With GGA-PBEsol, we obtain for TiTaCo2AlNi3 [Pmm2] (remark: doubtful: the cell and its end members may not have kept one structure) an enthalpy of mixing ΔH$_{mix}$ from the Pmm2 end members TiTaCo$_2$Al$_4$ and TiTaCo$_2$Ni$_4$ of -63.27 meV per atom.